DFT results

1. Sc₃B₅N₈ (P3m1), at the lattice parameters of Al₃B₅N₈: r²SCAN+SOC theoretical Eg 0.00 eV
2. Zn₃P₂ (Pn3̄m): r2SCAN ΔHf -0.07 eV atom⁻¹; vs experiment: Zn3P2 (tetragonal, P42/nmc): formation enthalpy -159 kJ/mol (298 K)
3. CdMg₂Bi₂ (P3̄m1): SevenNet-l3i5 (machine-learned potential) ΔHf -0.09 eV atom⁻¹
4. AlB₅P₆ (Cm), -0.8% [100] uniaxial strain: GFN1-xTB (tight binding) harmonic mean of the directional hole effective masses 0.235 m0, strain energy Es 0.638 meV atom⁻¹, uniaxial stress σ (positive in tension) -1.901 GPa
5. TlInBi2 (P4/mmm): PBE elastic stiffness coefficient c33 41.70 GPa, elastic stiffness coefficient c44 13.64 GPa
6. Ti4InAlP2 (P-6m2): MACE-MPA-0 (machine-learned potential) shear modulus (VRH average) 54.45 GPa, polycrystalline Young's modulus (Hill) 140.9 GPa, elastic stiffness coefficient c11 159.6 GPa, elastic stiffness coefficient c12 82.56 GPa, elastic stiffness coefficient c13 91.44 GPa, elastic stiffness coefficient c33 177.2 GPa
7. K₂NiCl₄ (P4/mmm): r2SCAN ΔHf -1.63 eV atom⁻¹
8. NbWO4 (Cmmm): PBE cell length a 7.033 Å, length of lattice vector b 7.097 Å, c 2.795 Å, mass density 8.112 g/cm^3, nearest-neighbor distance averaged over all atoms 2.007 Å
9. GeP₂Se₄ (I4̄m2): LDA ΔHf 0.05 eV atom⁻¹
10. Zr2PbSiO8 (I-4m2), +1.6% uniaxial strain along [001]: PBE0@PBE theoretical Eg 4.46 eV
11. AlCoTeSe (P3m1): PBEsol ΔHf -0.10 eV atom⁻¹
12. HfSSe, isolated sheet: rSCAN (remark: doubtful) ionisation energy 6.19 eV
13. LiBiO₂ (R3̄m): SevenNet-0 (machine-learned potential) ΔHf -1.36 eV atom⁻¹
14. Sc₅Ga₂N₇ (R3̄m): PBE V/N 11.0 Å³/atom
15. Fe₁₁Ni (P6̄m2), at the lattice parameters of Ru₁₁Ni: r2SCAN theoretical Eg 0.00 eV
16. ordered In₀.₂₅Ga₀.₅Al₀.₂₅Sb (Pm): LDA harmonic mean of the directional hole effective masses 0.053 m0, shear modulus (VRH average) 30.37 GPa, polycrystalline Young's modulus (Hill) 76.64 GPa, Poisson's ratio νH in the Hill approximation 0.262, theoretical Vickers hardness (Hv, empirical model) 4.586 GPa